Simulation summary

Calculations on an F atom (bonded to W; one of 5 alike) of intact adsorbed WF6 on AlN (10-10) face with all top aluminum sites singly occupied by OH and all top nitrogen sites singly occupied by hydrogen (at a coverage of 1.08/nm²) with r²SCAN ΔSCF on r²SCAN+rVV10 geometries (remark: its lab check passed, but had no case like this; the surface is metastable, as it has a lower form; partly dissociated, with a bond stretched by over 18%; at best metastable, as a reacted form is lower; a bond of the surface opens) yield an E_B(F 1s) (adsorbate-free surface E_vac = 0, calibrated to one experimental line) of 690.40 eV.

Calculations on an F atom (in F5W; bonded to W, and to Ga of the surface) of the adsorbed product of the step WF6 → WF5* + F* on bare GaN (10-10) substrate (at a coverage of 1.01/nm²) with PBEsol ΔSCF on r²SCAN+rVV10 geometries (remark: its lab check passed, but had no case like this; the product may have lower forms) yield an E_B(F 1s) (adsorbate-free surface E_vac = 0, calibrated to one experimental line) of 690.80 eV.

Calculations on an added F atom (bonded to 1 Al at 1.74 Å and 1 Ga at 1.93 Å with an angle of 112°; 1.0 Å into the amorphous Al2O3 from the interface) at an O vacancy with added 2 F (charge 0; 2.4 Å into the amorphous Al2O3 from the interface) in a stack of amorphous Al2O3/amorphous InGaZnO4 heterostructure with r²SCAN ΔSCF on HSE06 geometries (remark: atoms' shifts narrowly missed their lab check; one small model of the interface) yield a core-level F 1s binding energy (on a scale that puts the mean O 1s line of the amorphous Al2O3 at 531 eV, calibrated to one measured line of each element) of 686.74 eV.

Calculations on an added F atom (bonded to 1 Ga at 1.87 Å and 1 Al at 2.10 Å with an angle of 120°; 0.5 Å into the amorphous Al2O3 from the interface) at a Ga dangling bond (backed by two As and one O) with added F (charge 0; at the interface) in a stack of Al2O3/cation-terminated In0.5Ga0.5As(001) with PBEsol ΔSCF on HSE06 geometries (remark: atoms' shifts narrowly missed their lab check; one small model of the interface; the alloy is an ordered stand-in) yield a F 1s BE referenced to the In0.5Ga0.5As VBM (calibrated to a single experimental peak) of 684.16 eV.

Calculations on an F atom (bonded to C) of intact adsorbed CF2 on am-HfO2 with a surface OH concentration of 6.7 per nm² (at a coverage of 0.84/nm²) with PBEsol ΔSCF on r²SCAN+rVV10 geometries (remark: its lab check passed, but had no case like this; one small patch, and a learned potential made the glass; partly dissociated, with a bond stretched by over 18%; at best metastable, as a reacted form is lower; a bond of the surface opens) yield an E_B(F 1s) (adsorbate-free surface E_vac = 0, calibrated to one experimental line) of 690.72 eV.

With HSE06 ΔSCF on r²SCAN+rVV10 geometries, we obtain for an F atom (bonded to Ga of the surface; one of 2 alike) of reacted SF6 (split into F3S (with no bond to the surface) and 3 × F (on Ga)) on bare GaAs (110) substrate (at a coverage of 0.74/nm²) (remark: its lab check passed, but had no case like this; other products may be lower) an E_B(F 1s) (adsorbate-free surface E_vac = 0, calibrated to one experimental line) of 689.35 eV.

Calculations on an F atom (bonded to 2 Cu of the surface; F-surface Cu 2.01 Å) of reacted SF6 (split into F3S (with no bond to the surface) and 3 × F (on Cu)) on clean Cu(100) (at a coverage of 0.99/nm²) with RPBE ΔSCF on r²SCAN+rVV10 geometries (remark: its lab check passed, but had no case like this; other products may be lower) yield a F 1s binding energy (referenced to the Fermi level, calibrated to one measured line) of 683.01 eV.

Calculations on an F atom (bonded to C of the surface) of reacted F2 (split into CH3F (with CH3 from the slab, with no bond to the surface) and F (on Si)) on CH3-terminated Si(111) (one CH3 per surface Si atom) (at a coverage of 0.87/nm²) with PBEsol ΔSCF on r²SCAN+rVV10 geometries (remark: other products may be lower) yield an E_B(F 1s) (adsorbate-free surface E_vac = 0, calibrated to one experimental line) of 691.24 eV.

With r²SCAN ΔSCF on r²SCAN+rVV10 geometries, we obtain for an F atom (bonded to 3 Ti of the surface) of reacted MoF6 (split into F4MoO (with O from the slab, on O and Ti) and 2 × F (on Ti)) on bare (110)-oriented surface of rutile-structured TiO2 (at a coverage of 0.87/nm²) (remark: its lab check passed, but had no case like this; other products may be lower) an E_B(F 1s) (adsorbate-free surface E_vac = 0, calibrated to one experimental line) of 691.41 eV.

With PBEsol ΔSCF on r²SCAN+rVV10 geometries, we obtain for an F atom (in BF2; bonded to B, and to Si of the surface) of reacted BF3 (split into BF2 (on N and Si) and F (on Si)) on clean β-Si3N4(0001) surface (at a coverage of 0.67/nm²) (remark: its lab check passed, but had no case like this; the surface is metastable, as it has a lower form; other products may be lower) an E_B(F 1s) (adsorbate-free surface E_vac = 0, calibrated to one experimental line) of 694.61 eV.

Calculations on an F atom (bonded to C; F-C 1.34 Å; one of 2 alike) of intact adsorbed hexafluorobutadiene on clean Al(111) (at a coverage of 0.91/nm²) with r²SCAN ΔSCF on r²SCAN+rVV10 geometries (remark: its lab check passed, but had no case like this; at best metastable, as a reacted form is lower) yield a F 1s binding energy (referenced to the Fermi level, calibrated to one measured line) of 686.85 eV.

Calculations on an added F atom (bonded to 1 Si at 1.62 Å; 0.6 Å into the Si from the interface) at a regular Si-Si bond with added F (charge 0; spin moment 1 μB; 0.9 Å into the Si from the interface) in a stack of Si4O5N2 film on the Si(001) substrate with HSE06 ΔSCF (remark: atoms' shifts narrowly missed their lab check; one small model of the interface; the mean of any spin-split line; a bond of the stack has broken) yield a Si-VBM-referenced F 1s binding energy E_b with single-line calibration to experiment of 685.22 eV.